Simulation summary

- the aqueous equilibrium [Zr(OH)4(H2O)2] + CH2O2 ⇌ [Zr(CHO2)(OH)3(H2O)2] + H2O, ligand, in any protonation state: formate: LC-ωPBE-D3(BJ)/SMD//B3LYP-D4 with no outer waters (remark: not checked against measurements, and ωB97M-V/SMD's mean absolute error on binding constants is 8.1 log units) log10 equilibrium constant (25 °C) 6.3
- gas-phase reaction Ti(NMe2)3(OPh) → Ti(NMe2)3 + OPh: a collision-limit estimate on CCSD(T)//PBE0-D3(BJ) (remark: not checked against measurements) log10 of the upper-bound first-order rate constant (s⁻¹) in the high-pressure limit at 200 °C -24.9, log10 of the upper-bound first-order rate constant (s⁻¹) in the high-pressure limit at 300 °C -17.1, log10 of the upper-bound first-order rate constant (s⁻¹) in the high-pressure limit at 400 °C -11.6
- clean ruthenium (0001) surface, reaction MoCl5 → MoCl4* + Cl* at a full inhibitor layer of ethanol (bound by EtOH → C2H5O* + ½ H2; 5.7 per nm²), less one molecule per cell,, in-plane cell area 1.57 nm²: r2SCAN+rVV10 (remark: not checked against measurements; the inhibitors move aside, over an unknown barrier) reaction energy with the products still adsorbed, referenced to the separated reactants -4.53 eV
- tetragonal PbTiO3 (space group P4mm), Co on Pb's site: HSE06 hybrid DFT (remark: this method missed its lab check on levels) zero-phonon transition energy for electron capture by the q = +1 defect 2.22 eV, relaxation energy E_rel (electron capture, initial charge +1) 1.57 eV, average vibrational quantum for electron capture by a centre of charge +1 73 meV, lower bound on the Huang–Rhys factor S for electron capture in charge state +1 21.4, classical energy barrier to non-radiative electron capture by the defect in charge state +1 0.07 eV
- bare α-Al2O3 (0001) substrate, C atom (bonded to 3 H and C; one of 2 alike) of intact adsorbed iPrOH, adsorbate coverage of 0.73 per nm²: HSE06 ΔSCF on r2SCAN+rVV10 geometries C 1s core-electron binding energy (CEBE) from the adsorbate-free substrate's vacuum level on a scale anchored to one measured line 290.44 eV
- gaseous Ru(C2Me2)(CO)4⁻, doublet, in loosely held pieces, anion of: (2-butyne)tetracarbonylruthenium: ωB97X-D3(BJ) E_ZPE 3.188 eV
- AlMe3 adsorbed on α-cristobalite SiO2(101) with 4.9 Si-H per nm², molecularly adsorbed at 0.61 per nm²: r2SCAN+rVV10 adsorbate charge state from Bader charge analysis (net charge, electron gain negative) 0.02 e, vacuum-level change caused by the adsorbate 0.36 eV
- initially unpassivated AlN(10-10) with chlorine adsorbed to an areal density of 6.5 atoms/nm², reaction 1/2 Cl2(g) → Cl(surface), 0.93 nm² slab cell: HSE06//r2SCAN+rVV10 (remark: not checked against measurements; a rebuilt layer, which a real surface needn't reach) cumulative average reaction energy up to this coverage, starting from zero -2.11 eV, interval-averaged reaction energy (coverage from 4.3/nm² to the current coverage) -2.60 eV
- zincblende Ge0.5Si0.5, point defect Nb_Si, modeled as ordered, net defect charge -1 e, 2S = 2, defects at 1 × 10²⁶ m⁻³, scattering by free carriers omitted: PBEsol (partly with r2SCAN force constants) + T-matrix and Boltzmann transport (remark: the same calculation in r2SCAN missed its lab check on dopants that give free carriers; leaves out scattering by the defect's spin or reorientation; from a small supercell, whose images affect the defect strongly; the real, disordered material conducts heat much less well) lattice thermal conductivity (T = 300 K, boundary mean free path Λb = 20 nm) 6.68 W/(m·K), lattice thermal conductivity (T = 300 K, boundary mean free path Λb = 100 nm) 12.5 W/(m·K), lattice thermal conductivity (T = 300 K, boundary mean free path Λb = 1000 nm) 20.4 W/(m·K)
- gaseous Mg(OMe)2, name: dimethoxomagnesium: ωB97X-D3(BJ) E_ZPE 2.254 eV
- gaseous SbBr2(NH2), name: amidodibromoantimony: ωB97M-V without VV10//ωB97X-D3(BJ) molecular dipole moment 2.41 D
- reaction 3 RhH(PF3)4(g) + 4 SiH4(g) → Rh3Si4(s) + 12 PF3(g) + 19/2 H2(g): RPBE//rev-vdW-DF2 (remark: this method missed its lab check, putting depositions too far uphill) electronic energy change of the reaction, ΔE -0.19 eV, free energy of reaction, ΔGr, at 200 °C and a partial pressure of 1 bar for each gas -10.68 eV, free energy of reaction, ΔGr, at 300 °C and a partial pressure of 1 bar for each gas -12.64 eV, free energy of reaction, ΔGr, at 400 °C and a partial pressure of 1 bar for each gas -14.59 eV
- P–Ca pair (neutral atoms, isolated), lowest electronic state found, interaction energy divided by the bare nuclear Coulomb repulsion: scalar-relativistic r2SCAN (remark: not checked against measurements) screening function φ(1 Å) 0.0186, screening function φ(1.1 Å) 0.0130, screening function φ(1.2 Å) 0.00910, screening function φ(1.3 Å) 0.00643, screening function φ(1.4 Å) 0.00460, screening function φ(1.5 Å) 0.00328
- β-silicon nitride, point defect As_Si, μ_tot(q = -2) = 1 μB, μ_tot(q = -3) = 0 μB: DD-r2SCAN (remark: it has rearranged away from the named sites; one charge is never the lowest (negative U); such values missed their lab check) luminescence band width at 0 K for capture of a hole by the defect with charge -3 0.58 eV
- am-InGaZnO4, Zn atom (neighbours O at 1.91, 1.96, 1.99 and 2.24 Å; nearest metal Ga at 2.90 Å), pristine, quenched model 2: r2SCAN ΔSCF (remark: not checked against measurements; a learned potential made the glass) Zn 2p XPS binding energy shift vs. the mean over Zn atoms in the defect-free film -0.07 eV
- pristine (110) facet of InP, reaction PH2C(CH3)3(g) → PHC(CH3)3* + H* (dissociative adsorption; PHC(CH3)3 goes to the In atom and H to the P atom) at two bonded surface atoms (bare In and bare P), A_cell = 1.47 nm²: transition-state theory on r2SCAN+rVV10 (remark: this method missed its lab check on barriers) base-10 logarithm of the forward reaction rate constant (s⁻¹) from the adsorbed complex at 400 °C 3.7, base-10 logarithm of the forward reaction rate constant (s⁻¹) from the adsorbed complex at 550 °C 5.4, base-10 logarithm of the forward reaction rate constant (s⁻¹) from the adsorbed complex at 700 °C 6.6